Calculated properties

When K interstitial migration in A-La2O3 (path: the lowest for long-range travel within one plane, charge +1) is calculated with PBEsol (remark: not checked against measurements), the lowest principal value of the elastic dipole difference, saddle point minus orientation-averaged ground state (positive = expansive) is -1.9 eV, the intermediate principal component of the activation elastic dipole, saddle point minus orientation-averaged ground state (positive if it expands the crystal) is 4.4 eV and the max. principal value of the migration dipole tensor, transition state minus orientational average of the ground state (> 0 for expansion) is 26.2 eV.